compound; space group; system; functional; remark; result
SrLa2WO7; #14; -; r2SCAN+rVV10; -; "density ρ 7.11 g/cm^3; signed distance to the hull of all other phases (positive above) -25 meV per atom; energy of cohesion 6.86 eV per atom"
Hf7NbO16; P1; -; r²SCAN; -; average volume per atom 11.1 Å³ per atom
Nd3Mg4Ga4; #71; (100) surface; r²SCAN; on (100), next to Nd; dissociative chemisorption energy of H2 with fragments on neighbouring sites at the r²SCAN level -2.01 eV
BiSiTe3; #162; (0001) surface; r2SCAN+rVV10; -; valence band maximum below the vacuum level 5.29 eV
Zn15SnGe16As8P24; #1; spin polarisation off; r2SCANh; -; density ρ 4.52 g/cm^3
BiAsSe3; #62; -; optB86b-vdW; -; average volume per atom 26.4 Å³ per atom
Tl2MoF5; C2/c; -; r2SCAN+U; -; "elongation ratio of the Wulff shape 1.75; equilibrium crystal shape (ECS) flatness 1.214; fraction of the Wulff shape covered by the predominant {hkl} family 37 %; ⟨γ⟩_Wulff 0.24 J/m2; formation energy of a 5-nanometer particle -2.366 eV per atom; Wadell sphericity of the Wulff polyhedron 0.85"
Pt5In; #65; boron interstitial defect (B_i); r²SCAN; -; "binding energy of a single interstitial B atom 0.54 eV; partial atomic volume of a single added B atom 9.7 Å³; net cell magnetic moment change ΔM for one added B atom 0.00 μ_B"
Sc2OsRh; #225; (111) surface; GGA-PBEsol; -; E_surf 2.20 J/m2
Y12Ni6Pb; #204; -; r2SCAN+rVV10; -; formation energy from the elements -0.36 eV per atom
CuCdGaS3; Cm; Ca on Ga's site; r2SCAN, against HSE06's band edges; -; "acceptor charge transition level referenced to the VBM 0.16 eV; depth of the defect's deepest level from the nearer band edge 0.16 eV; photon energy ħω_max at the maximum of the defect emission band 1.12 eV; classical energy barrier to non-radiative capture at the defect 2.23 eV"
CePt2In6Sn; #139; (001) surface; RPBE; -; E_surf 0.65 J/m2